| crystal | system | functional | remark | initial-state shift in P 2p core-electron binding energy (ΔCEBE) from its perfect-crystal value, for a single atom 1.2 Å from the defect center [eV] | initial-state shift in P 2p core-electron binding energy (ΔCEBE) from its perfect-crystal value, for a single atom 2.1 Å from the defect center [eV] | mean P 2p BE shift vs. defect-free bulk in the initial-state approximation (2 atoms 3.0 Å from the defect centre, lower-valued of 2 groups at this distance) [eV] | initial-state P 2p core-level binding energy shift relative to the pristine crystal for an atom 3.0 Å from the defect center (higher value of 2 inequivalent site types at that distance) [eV] | initial-state shift in P 2p core-electron binding energy (ΔCEBE) from its perfect-crystal value, for a single atom 3.1 Å from the defect center [eV] | initial-state In 3d core-level shift (CLS) in binding energy vs. pristine bulk, mean over 2 atoms 3.4 Å from the defect centre [eV] |
|---|---|---|---|---|---|---|---|---|---|
| InP | antisite P on the In sublattice complexed with Be replacing In, net charge +1 e | r2SCAN | such values missed their lab check, which had only other elements; one k-point can split like atoms by about 0.3 eV | 0.98 | 3.34 | 0.00 | 1.08 | 1.08 | 0.38 |